SnTe (tin(II) telluride) (#166), two-dimensional crystal, 2 monolayers | HSEsol (remark: doubtful: the step to a band edge, which was taken from another method's bands, may not hold here) | electron affinity (EA) 4.08 eV [expt.: SnTe (cubic, Fm-3m): electron affinity 4.5 eV (298 K)]